r2SCAN gives cubic Nb₃Al₂N (P4₁32, cubic) (r2SCAN structure) a specific Sharvin conductance, (001) plane of 0.201 ×10¹⁵ S/m², a specific Sharvin conductance, (110) plane of 0.201 ×10¹⁵ S/m² and a specific Sharvin conductance, (111) plane of 0.203 ×10¹⁵ S/m².
TASK gives cubic Ag₂ScAl (Fm3̄m, cubic) (remark: not checked against measurements) a specific Sharvin conductance, (001) plane of 0.511 ×10¹⁵ S/m², a specific Sharvin conductance, (110) plane of 0.528 ×10¹⁵ S/m², a specific Sharvin conductance, (111) plane of 0.564 ×10¹⁵ S/m² and a direction-averaged specific Sharvin conductance of 0.537 ×10¹⁵ S/m².
r2SCAN + spin-orbit coupling gives skutterudite LaOs₄P₁₂ (r2SCAN structure) a specific Sharvin conductance, (001) plane of 0.173 ×10¹⁵ S/m², a specific Sharvin conductance, (110) plane of 0.179 ×10¹⁵ S/m² and a specific Sharvin conductance, (111) plane of 0.184 ×10¹⁵ S/m².
LAK gives YPdSi (Pmmn) (r2SCAN structure, axes a < c < b) a specific Sharvin conductance, (111) plane of 0.336 ×10¹⁵ S/m².
r2SCAN + spin-orbit coupling predicts that orthorhombic ScPdGa (Pnma, orthorhombic) (r2SCAN structure, axes b < a < c) has a specific Sharvin conductance, (001) plane of 0.403 ×10¹⁵ S/m², a specific Sharvin conductance, (100) plane of 0.651 ×10¹⁵ S/m², a specific Sharvin conductance, (010) plane of 0.529 ×10¹⁵ S/m², a specific Sharvin conductance, (110) plane of 0.618 ×10¹⁵ S/m², a specific Sharvin conductance, (101) plane of 0.607 ×10¹⁵ S/m² and a specific Sharvin conductance, (011) plane of 0.503 ×10¹⁵ S/m².
PBEsol predicts that orthorhombic LiSr₂Ge₃ (Fmmm, orthorhombic) (r2SCAN structure, axes a < b < c) has a specific Sharvin conductance, (001) plane of 0.0874 ×10¹⁵ S/m², a specific Sharvin conductance, (100) plane of 0.156 ×10¹⁵ S/m², a specific Sharvin conductance, (010) plane of 0.0752 ×10¹⁵ S/m², a specific Sharvin conductance, (110) plane of 0.124 ×10¹⁵ S/m², a specific Sharvin conductance, (101) plane of 0.140 ×10¹⁵ S/m² and a specific Sharvin conductance, (011) plane of 0.0860 ×10¹⁵ S/m².
LAK predicts that hexagonal Zr₅AlPb₃ (P6₃/mcm, hexagonal) (r2SCAN structure) has a specific Sharvin conductance, (0001) plane of 0.461 ×10¹⁵ S/m², a specific Sharvin conductance, (101̄0) plane of 0.228 ×10¹⁵ S/m², a specific Sharvin conductance, (112̄0) plane of 0.229 ×10¹⁵ S/m² and a specific Sharvin conductance, (101̄1) plane of 0.400 ×10¹⁵ S/m².
LAK gives tetragonal YRu₂Si₂ (I4/mmm, tetragonal) (r2SCAN structure) a specific Sharvin conductance, (001) plane of 0.674 ×10¹⁵ S/m², a specific Sharvin conductance, (100) plane of 0.524 ×10¹⁵ S/m², a specific Sharvin conductance, (110) plane of 0.497 ×10¹⁵ S/m², a specific Sharvin conductance, (101) plane of 0.553 ×10¹⁵ S/m² and a specific Sharvin conductance, (111) plane of 0.502 ×10¹⁵ S/m².
RPBE predicts that LuSi (Cmcm) (remark: not checked against measurements) has a specific Sharvin conductance, (001) plane of 0.751 ×10¹⁵ S/m², a specific Sharvin conductance, (100) plane of 0.230 ×10¹⁵ S/m², a specific Sharvin conductance, (010) plane of 0.300 ×10¹⁵ S/m², a specific Sharvin conductance, (110) plane of 0.244 ×10¹⁵ S/m², a specific Sharvin conductance, (101) plane of 0.581 ×10¹⁵ S/m² and a specific Sharvin conductance, (011) plane of 0.710 ×10¹⁵ S/m².
r2SCAN predicts that hexagonal YMgPd (P6̄2m, hexagonal) (r2SCAN structure) has a specific Sharvin conductance, (0001) plane of 0.589 ×10¹⁵ S/m², a specific Sharvin conductance, (101̄0) plane of 0.341 ×10¹⁵ S/m², a specific Sharvin conductance, (112̄0) plane of 0.341 ×10¹⁵ S/m² and a specific Sharvin conductance, (101̄1) plane of 0.557 ×10¹⁵ S/m².
r2SCAN predicts that tetragonal Pd₅SnP (P4/mmm, tetragonal) (r2SCAN structure) has a specific Sharvin conductance, (001) plane of 0.537 ×10¹⁵ S/m², a specific Sharvin conductance, (100) plane of 0.488 ×10¹⁵ S/m², a specific Sharvin conductance, (110) plane of 0.547 ×10¹⁵ S/m², a specific Sharvin conductance, (101) plane of 0.517 ×10¹⁵ S/m² and a specific Sharvin conductance, (111) plane of 0.533 ×10¹⁵ S/m².
r2SCAN + spin-orbit coupling predicts that Li2AuGa (F-43m) (remark: not checked against measurements) has a specific Sharvin conductance, (001) plane of 0.825 ×10¹⁵ S/m², a specific Sharvin conductance, (110) plane of 0.810 ×10¹⁵ S/m², a specific Sharvin conductance, (111) plane of 0.828 ×10¹⁵ S/m² and a direction-averaged specific Sharvin conductance of 0.820 ×10¹⁵ S/m².